Computed values

1. NaLiCdO2 in I212121: r²SCAN formation energy per atom -1.5 eV per atom
2. perovskite KMgF3 in Pm-3m: r²SCAN formation energy per atom -3.6 eV per atom